Calculated properties

Ru3Pt2Ag in Cm, (010) surface, 6.8 Å film | PBEsol | surface energy per unit area 2.52 J/m²